We ran transition-state theory on r²SCAN+rVV10 on the reaction [C8H18O3P]* + Ru(tmm)(CO)3 → [C8H18O3P]Ru(tmm)(CO)2* + CO (Ru(tmm)(CO)3 = tricarbonyl(trimethylenemethane)ruthenium) at a full inhibitor layer of octylphosphonic acid (bound by OctPO3H2 → PC8H18O3* + ½ H2; 5.4 per nm²) on bare Cu(111) surface (1.48 nm² slab cell, gas phase at 10 Pa) (remark: not checked against measurements; an inhibitor lifts off the surface, over an unknown barrier; from a constrained structure, not a true saddle; with estimated vibrations) and found that its log10 of the frequency factor for reaction of the adsorbed molecule in s⁻¹ at 250 °C is 12.6 and its common logarithm of the forward reaction rate coefficient (per second, from the adsorbed state) at 250 °C is -49.1.
When the reaction [C8H20NSi]* + HfCl4 → Cl* + [C8H20NSi]HfCl3* at a full inhibitor layer of butyl(dimethylamino)dimethylsilane (bound by SiMe2(nBu)(NMe2) → SiC8H20N* + ½ H2; 2.0 per nm²) on bare W(110) surface (1.48 nm² slab cell, gas phase at 10 Pa) is calculated with transition-state theory on r²SCAN+rVV10 (remark: not checked against measurements; from a constrained structure, not a true saddle; with estimated vibrations), the log10 of the frequency factor for reaction of the adsorbed molecule in s⁻¹ at 250 °C is 11.3.
When the reaction [C6H6N]* + Mo(cht)(CO)3 → [C6H6N]Mo(cht)(CO)2* + CO (Mo(cht)(CO)3 = tricarbonyl(cycloheptatriene)molybdenum) at a full inhibitor layer of aniline (bound by aniline → C6H6N* + ½ H2; 4.5 per nm²) on bare (100) face of TiN (1.78 nm² slab cell, gas phase at 10 Pa) is calculated with transition-state theory on r²SCAN+rVV10 (remark: not checked against measurements; from a constrained structure, not a true saddle; with estimated vibrations), the log10 of the frequency factor for reaction of the adsorbed molecule in s⁻¹ at 250 °C is 10.8 and the common logarithm of the forward reaction rate coefficient (per second, from the adsorbed state) at 250 °C is -37.2.
We ran transition-state theory on r²SCAN+rVV10 on the reaction O-[C4H12NSi]* + MoO2Cl2 → O-MoO2Cl* + [C4H12NSi]Cl at a full inhibitor layer of bis(dimethylamino)dimethylsilane (bound by SiMe2(NMe2)2 + H* → SiC4H12N* + C2H7N; 1.7 per nm²), less one molecule per cell, on amorphous HfO2 with 6.7 OH per nm² (1.19 nm² cell, gas at 10 Pa) (remark: not checked against measurements; one patch of a glass that a learned potential made; with estimated vibrations) and found that its log10 of the frequency factor for reaction of the adsorbed molecule in s⁻¹ at 400 °C is 13.2 and its common logarithm of the forward reaction rate coefficient (per second, from the adsorbed state) at 400 °C is -1.1.
When the reaction MoO2Cl2 → MoO2Cl* + Cl* at a full inhibitor layer of 1-octanethiol (bound by OctSH → C8H17S* + ½ H2; 5.9 per nm²) on bare Mo(110) (1.54 nm² cell, gas at 10 Pa) is calculated with transition-state theory on r²SCAN+rVV10 (remark: not checked against measurements; from a constrained structure, not a true saddle; the inhibitors move aside, over an unknown barrier; the rate leaves out the wait in a deeper state, so may be far too fast; the top may be a constrained point on the way into the layer; with estimated vibrations), the log10 of the frequency factor for reaction of the adsorbed molecule in s⁻¹ at 400 °C is 12.2.
We ran transition-state theory on r²SCAN+rVV10 on the reaction Ru(acac)3 → Ru(acac)2* + acac* (Ru(acac)3 = tris(acetylacetonato)ruthenium) at a full inhibitor layer of butanethiol (bound by BuSH → C4H9S* + ½ H2; 5.7 per nm²) on bare Ru(0001) surface (1.57 nm² slab cell, gas phase at 10 Pa) (remark: not checked against measurements; a surface atom is drawn up, over an unknown barrier; from a constrained structure, not a true saddle; with estimated vibrations) and found that its log10 of the frequency factor for reaction of the adsorbed molecule in s⁻¹ at 250 °C is 8.6 and its common logarithm of the forward reaction rate coefficient (per second, from the adsorbed state) at 250 °C is -57.6.
We ran transition-state theory on r²SCAN+rVV10 on the reaction Mo(MeCp)(CO)2(NO) → Mo(MeCp)(CO)(NO)* + CO (Mo(MeCp)(CO)2(NO) = dicarbonyl(methylcyclopentadienyl)(nitrosyl)molybdenum) at a full inhibitor layer of bis(dimethylamino)dimethylsilane (bound by SiMe2(NMe2)2 + H* → SiC4H12N* + C2H7N; 2.1 per nm²), less one molecule per cell, on amorphous SiO2 with 4.1 OH/nm² (1.45 nm² slab cell, gas phase at 10 Pa) (remark: not checked against measurements; one patch of a glass that a learned potential made; the reference layer relaxed to a lower form; the slab has a lower form; with estimated vibrations) and found that its log10 of the frequency factor for reaction of the adsorbed molecule in s⁻¹ at 250 °C is 12.0 and its common logarithm of the forward reaction rate coefficient (per second, from the adsorbed state) at 250 °C is -7.7.